r²SCAN gives RhNi<sub>4</sub> in I4/mmm a d ln M/d ln V of 0.70 and an incompressibility K of 224 GPa.
r²SCAN predicts that CdCs<sub>4</sub>F<sub>6</sub> in R-3c has a ΔE<sub>f</sub> of -2.80 eV/atom.
r²SCAN predicts that In<sub>4</sub>Ni<sub>8</sub>Ca<sub>3</sub> in P6<sub>3</sub>mc has a volume-normalized absorption cross section of a small nanosphere in water (400–700 nm) of 21 μm²/μm³ and a volume-normalized absorption cross section of a small nanosphere in water (700–1350 nm) of 4.8 μm²/μm³.
r²SCAN gives Ga<sub>3</sub>ZnMg<sub>2</sub> in Fmmm a V<sub>zz</sub> at the Zn nucleus of 6.65 ×10²¹ V/m², a η of the EFG at Zn of 0.00, a magnitude of e²qQ/h at the Zn site of 19.6 MHz and a highest Zn NQR frequency of 5.89 MHz.
r²SCAN gives AuMn<sub>2</sub>C in P6<sub>3</sub>/mmc a Mn 3d orbital occupancy per atom of 5.6, an E<sub>F</sub>-referenced center of mass of the occupied Mn 3d partial DOS of -3.06 eV, an Au 5d orbital occupancy per atom of 9.7, an E<sub>F</sub>-referenced center of mass of the occupied Au 5d partial DOS of -4.75 eV, a C 2p orbital occupancy per atom of 3.5 and an E<sub>F</sub>-referenced center of mass of the occupied C 2p partial DOS of -5.19 eV.
r²SCAN + spin-orbit coupling predicts that NaSr3Y(PO4)3F in P-3 has a spin splitting ΔE<sub>VB</sub> of 0.00 meV, a VB spin-splitting coefficient α of 0.00 eV Å, a spin splitting of the conduction band of 0.00 meV and a CB spin-splitting coefficient α of 0.00 eV Å.
r²SCAN gives Al<sub>2</sub>CoMn in P4/mmm a g(E<sub>F</sub>) of 0.34 per eV per atom.
r²SCAN gives SiO2 in Cm a ΔE<sub>f</sub> of -3.00 eV/atom. Measurements on SiO2 (α-quartz) find a formation enthalpy of -910.7 kJ/mol (298 K, assessed for consistency with phase equilibria).
r²SCAN gives La6RuPdPt2 in R3 a lanthanum 5d density of states at the Fermi energy per eV per lanthanum atom of 0.84, a lanthanum 4f density of states at the Fermi energy per eV per lanthanum atom of 0.086, a ruthenium 4d density of states at the Fermi energy per eV per ruthenium atom of 0.24, a palladium 4d density of states at the Fermi energy per eV per palladium atom of 0.11 and a platinum 5d density of states at the Fermi energy per eV per platinum atom of 0.11.
r²SCAN predicts that Mg2Ni2Ge in Immm has an elastic tensor component C<sub>44</sub> of 31.8 GPa, an elastic tensor component C<sub>55</sub> of 39.6 GPa and an elastic tensor component C<sub>66</sub> of 86.6 GPa.
r²SCAN predicts that GaMg<sub>6</sub>O<sub>8</sub> in Fm-3m has a d ln M/d ln V of 0.17 and an incompressibility K of 147 GPa.
r²SCAN gives NaEuGdH6 in P3 a density of states effective mass for electrons of 1.1 mₑ, an effective density of states at the conduction band edge at 300 K of 3.1e+19 per cm³, a separation between the lowest conduction band and the next one of the same spin of 0.71 eV, an energy distance to the bottom of the conduction band of opposite spin of 0.35 eV, a separation of the two highest valence bands in the VBM spin channel of 0.00 eV and a splitting between the highest spin-up and highest spin-down valence states of 2.98 eV.
r²SCAN gives CaHfCu10 in Pmmm an average volume per atom of 14.1 A^3/atom.
r²SCAN+U gives VCrGa<sub>2</sub>O<sub>6</sub> in R3 a spontaneous magnetization of 0.59 T.
r²SCAN+rVV10 predicts that CsFe<sub>4</sub>HC<sub>13</sub>O<sub>13</sub> in Cc has a bulk elastic modulus of 12 GPa.
r²SCAN gives Pb<sub>3</sub>KCs<sub>4</sub>F<sub>12</sub> in Im-3m a theoretical band gap with SOC of 0.00 eV.